First-principles data

According to DFT (r2SCAN), LiY3GeS7 (space group P6_3, no. 173) has an effective mass of conduction electrons within the a–b plane of 1.6 mₑ and an electron effective mass along c of 0.39 mₑ.
According to DFT (r2SCAN), Na4GeO3 (space group Cc, no. 9) has an n-type DOS effective mass of 3.2 mₑ, an effective density of states in the conduction band at 300 K of 1.4e+20 per cm³, an energy separation to the next conduction band of 0.76 eV, a valence-band hole effective mass of 2.1 mₑ, a hole density-of-states effective mass of 2.4 mₑ and an effective density of states in the valence band at 300 K of 9.6e+19 per cm³.
At the DFT (r2SCAN) level, HfZrZn (space group I4mm, no. 107) shows an electronic DOS at the Fermi energy of 0.72 per eV per atom.
According to r2SCAN+U+rVV10, NaLiVBr6 (space group C2, no. 5) has a calculated minimum direct band gap of 0.53 eV.
According to DFT (r2SCAN), Cu2AgZn8 (space group C2/m, no. 12) has an ε′(633 nm) of -22 and an imaginary dielectric function ε2(633 nm) of 22.
According to DFT (r2SCAN), YRh2Si (space group P63/mmc) has a ρλ along the worst axis of 59.4 ×10⁻¹⁶ Ω m².
At the DFT (r2SCAN) level, Sc2Ni12Si7 (space group P-3, no. 147) shows a plasma energy of 2.37 eV, a r.m.s. Fermi speed of 3.09 ×10⁵ m/s, an electrical resistivity times electron MFP of 28.3 ×10⁻¹⁶ Ω m², a lowest plasma frequency ωp of 2.16 eV, a maximum plasma frequency of 2.75 eV and a ρλ product along the best axis of 22.0 ×10⁻¹⁶ Ω m².
At the r2SCAN+rVV10 level, Rb2LiRhBr6 (space group P-3m1, no. 164) shows a modulus of the bromine nuclear quadrupole coupling e²Qq/h of 284 MHz and a highest pure quadrupole resonance frequency of bromine of 142 MHz.
According to r2SCAN shifted to the HSE06 gap, Tl2ZnPu3O12 (space group C2/m) has an index of refraction at 589 nm along a principal axis tilted 11° from a of 2.28, an index of refraction for b-polarized light (589 nm) of 2.45 and a principal index of refraction at λ = 589 nm with vibration direction 42° from c of 2.51.
At the r2SCAN with spin–orbit coupling level, Mg3O(OH)4 (space group P-3m1, no. 164) shows a r2SCAN Eg w/ SOC of 4.80 eV.
According to DFT (r2SCAN), Na6CaCl8 (space group Fm-3m, no. 225) has a formation enthalpy of -2.2 eV atom⁻¹.
At the DFT (r2SCAN) level, RhPdGa2 (space group C2/m) (remark: metallic, and in good metals electrons carry most of the heat) shows a ratio of bulk to shear moduli (K/G) of 3.61, a longitudinal acoustic velocity of 4.85 km s⁻¹, a speed of sound (transverse waves) of 2.18 km s⁻¹, an average speed of sound of 2.46 km s⁻¹, a Debye temperature (ΘD) of 303 K and a minimum phonon thermal conductivity of 0.88 W m-1 K-1.
According to DFT (r2SCAN), AgAlMo2O8 (space group C2/c) has a shear modulus μ of 25.2 GPa, an elastic modulus of 64.3 GPa, a Poisson's ratio of 0.28, a density ρ of 4.45 g/cc, a B of 41.1 GPa and a universal anisotropy of 1.5.
According to DFT (r2SCAN), Ca3Zn8Ga (space group R3m, no. 160) has an abs. cross section per particle volume (small sphere in water, 400–700 nm) of 10 μm²/μm³ and an abs. cross section per particle volume (small sphere in water, 700–1350 nm) of 2.5 μm²/μm³.
At the DFT (r2SCAN) level, La2Ni2In (space group Cmmm) shows an imaginary part of the dielectric constant due to interband transitions at 3 eV of 12 and an imaginary part of the dielectric constant due to interband transitions at 5 eV of 6.5.
At the DFT (r2SCAN) level, Mg5PdIn2Ga2 (space group P4/mbm, no. 127) shows a reflectance at a wavelength of 450 nm of 73 %, a reflectance at a wavelength of 550 nm of 82 %, a reflectance at a wavelength of 633 nm of 82 % and a reflectance at a wavelength of 650 nm of 82 %.